{"compound": "MgZrRu2", "space_group": "Fm-3m, #225", "method": "r²SCAN", "formation energy [eV per atom]": -0.3}
{"compound": "K2SnTe5", "space_group": "I4/mcm, #140", "method": "r²SCAN", "formation energy [eV per atom]": -0.6}
{"compound": "BaCu2Se2", "space_group": "Pnma, #62", "method": "r²SCAN", "shear modulus [GPa]": 31, "Young's modulus [GPa]": 79}
{"compound": "CoO2", "space_group": "P-4m2", "method": "r²SCAN+U+rVV10", "net magnetic moment [μB per atom]": 0.0}